Calculated properties

PBEsol+D3 gives Al1 As1 B1 N1 [R3m] (+0.8% biaxial strain in the (10-10) plane) an energy relative to the unstrained cell of 1.702 meV/atom and a mean in-plane stress, positive in tension of 2.924 GPa. HSEsol predicts that CuAu-ordered In0.5Ga0.5Sb (remark: doubtful: it includes the strain energy of another functional's geometry) has an energy of mixing from GaSb and InSb in the F-43m structure of 17.80 meV/atom. PBEsol gives Al3 W2 [I4/mmm] a bulk modulus of 164 GPa. r2SCAN gives B1 HfC (+1.5% shear strain between [001] and [110]) a density of states within about 0.2 eV of the Fermi level of 0.123 states/eV per atom, a Drude plasma energy (mean over directions) of 3.696 eV, a resistivity times mean free path, ρλ (mean over directions) of 27.56 10⁻¹⁶ Ω m², an energy relative to the unstrained cell of 1.650 meV/atom and a shear stress of 2.810 GPa.